[rMS-RPBEl] W2NbSi6 in Fmmm: density of states within about 0.2 eV of the Fermi level = 0.267 states/eV per atom
[r²SCAN+SOC] trigonal HfNb3C2P2 in No. 156: density of states within about 0.2 eV of the Fermi level = 0.243 states/eV per atom
[vdW-DF3-opt1] tetragonal ZrIr2In in No. 123: density of states within about 0.2 eV of the Fermi level = 0.372 states/eV per atom
[PBEsol] monoclinic SrO4 in No. 10: density of states within about 0.2 eV of the Fermi level = 1.216 states/eV per atom